Simulation summary

Crystal  System  Theory  Remark  ΔBE(Ga 2p) relative to the Ga mean in the defect-free film [eV]
amorphous-phase InGaZnO4  Ga atom (neighbours O at 1.86, 1.88, 1.89, 2.09 and 2.11 Å; nearest metal Zn at 2.96 Å), defect-free, melt-quenched sample 1  r2SCAN ΔSCF  not checked against measurements; a learned potential made the glass  -0.02